| formula | space group | case | theory | remark | result |
|---|---|---|---|---|---|
| monoclinic Co7 Ni3 | C2/m | - | GGA-PBEsol | - | net spin moment 1.33 μB/atom |
| ZnGeSe | P3m1 | - | PET-MAD-S 1.6 (machine-learned potential) | - | frequency of the lowest Γ-point optical mode (negative values denote imaginary frequencies) -32.84 1/cm |
| monoclinic Nb2 Ta1 W6 | C2/m | - | HSE | - | computed band gap 0.00 eV |
| rhombohedral Cd1 La1 P1 S1 | R-3m | - | HSE | - | computed smallest valence-to-conduction band gap at the same k-point 1.569 eV |
| tetragonal Al4 B1 Sb5 | I-4m2 | - | r²SCAN | - | volume 27.2 Å³ per atom |
| monoclinic Se1 Sn1 Te1 | C2/m | - | rVV10 | - | formation energy -0.18 eV per atom |
| cubic Fe7 In1 N2 | Fm-3m | - | MS-PBEl | doubtful: it includes the strain energy of another functional's geometry | formation energy 0.07 eV per atom |
| Ag2Zn5Al | I4/mmm | started as I4/mmm | r²SCAN | - | a 5.546 angstrom; unit-cell parameter c 7.863 angstrom; mass density 7.823 g/cm3; average nearest-neighbor distance 2.773 angstrom; shortest Ag nearest-neighbor distance 2.773 angstrom |
| hexagonal As1 Ca1 Pd1 | P-6m2 | - | SOGGA | - | formation energy -0.92 eV per atom |
| triclinic C12H14N4O6Hg | P-1 | with the lattice vectors of C12H14N4O6Zn | HSE06+D3(BJ) | doubtful | harmonic mean of the directional hole effective masses 3.426 m_0 |
| MgHg3TeSe3 | Cm | - | HSE | - | computed smallest valence-to-conduction band gap at the same k-point 0.410 eV |
| triclinic C32H26P2O4 | P-1 | - | HSE06+D3(BJ) | - | computed band gap 1.81 eV |